Computed values

According to RPA+ on HSE06's orbitals, Ni migration by the interstitial mechanism in GaN (wurtzite, charge +2, unpaired electrons: 2) (remark: In earlier runs, with structures that HSE06 relaxed itself, its barrier was 1.68 eV, so r2SCAN's may not suit this or the later methods; this method missed its lab check) has an energy barrier for diffusion within the (0 0 1) plane of 1.74 eV.